DFT results

HISS predicts that the As_N defect in beta-Si3N4 (space group P63/m, hexagonal) (N site surrounded by 3 Si atoms averaging 1.74 Å away, m_tot(q = +1) = 1 μB, m_tot(q = 0) = 0 μB, q = +1 not in its ground-state configuration) (remark: one charge is never the lowest (negative U); such values missed their lab check) has a vertical transition energy for radiative electron capture, initial charge state +1 of 3.81 eV, a vertical electron photoionization energy of the defect in charge state 0 of 6.42 eV, a classical (Franck-Condon) emission energy for radiative hole capture at charge 0 of 0.20 eV and a vertical photoionisation energy for hole release from charge state +1 of 2.82 eV.

DD-r2SCAN predicts that vanadium on the Hf site in m-HfO2 (spin state with total moment 1 μB for defect charge 0 and 2 μB for defect charge -1) (remark: the host also self-traps holes; such values missed their lab check) has a classical (Franck-Condon) emission energy for radiative hole capture at charge -1 of 1.56 eV and a vertical photoionisation energy for hole release from charge state 0 of 3.90 eV.

DD-r2SCAN predicts that the W_i defect in GaN (gallium nitride) (μ_tot(q = +3) = 1 μB, μ_tot(q = +2) = 2 μB, q = +3 in a metastable atomic configuration) (remark: such values missed their lab check) has a vertical transition energy for radiative electron capture, initial charge state +3 of 1.49 eV, a vertical electron photoionization energy of the defect in charge state +2 of 2.82 eV, a classical (Franck-Condon) emission energy for radiative hole capture at charge +2 of 0.87 eV and a vertical photoionisation energy for hole release from charge state +3 of 2.20 eV.

HSE06 predicts that Te on O's site in alpha-quartz SiO2 (space group P3221) (net spin 1 μB at charge +1 and 0 μB at charge 0) (remark: such energies were too low in their lab check) has a vertical transition energy for radiative electron capture, initial charge state +1 of 4.01 eV, a vertical electron photoionization energy of the defect in charge state 0 of 5.88 eV, a classical (Franck-Condon) emission energy for radiative hole capture at charge 0 of 1.94 eV and a vertical photoionisation energy for hole release from charge state +1 of 3.81 eV.

r2SCAN gives F on C's site next to a vacancy of Si in 4H-SiC (space group P63mc) (on the hexagonal site of Si and the quasi-cubic site of C, net spin 2 μB at charge +1 and 1 μB at charge 0, in a metastable form at charge 0) (remark: such energies were too low in their lab check) a vertical transition energy for radiative electron capture, initial charge state +1 of 0.90 eV, a vertical electron photoionization energy of the defect in charge state 0 of 1.53 eV, a classical (Franck-Condon) emission energy for radiative hole capture at charge 0 of 1.07 eV and a vertical photoionisation energy for hole release from charge state +1 of 1.70 eV.

DD-r2SCAN gives Bi on Si's site next to a vacancy of Si in diamond cubic Si (space group Fd-3m) (net spin 2 μB at charge +1 and 1 μB at charge 0) (remark: the spin is unsure; may be a broken-symmetry spin state; such values missed their lab check) a vertical transition energy for radiative electron capture, initial charge state +1 of 0.94 eV, a vertical electron photoionization energy of the defect in charge state 0 of 1.07 eV, a classical (Franck-Condon) emission energy for radiative hole capture at charge 0 of 0.08 eV and a vertical photoionisation energy for hole release from charge state +1 of 0.21 eV.